First-principles data

Calculations on an ultrathin sheet of Zr2Pt3Se10 (C2/m) (N = 2 layers) with HSEsol+SOC yield a calculated band gap of 1.06 eV. With HSE12, we obtain for the (010) face of Ba2Y2O5 (C2/m) (thickness t = 6.4 Å) a calculated band gap of 3.51 eV. With hybrid DFT (HSE06), we obtain for the (001) face of lead(IV) sulfide (Pa-3) (thickness t = 10.3 Å) a calculated band gap of 1.58 eV. With rev-vdW-DF2, we obtain for a sheet of Ni2AsSe2 (P63/mmc) (2 layers) a calculated band gap of 0.00 eV.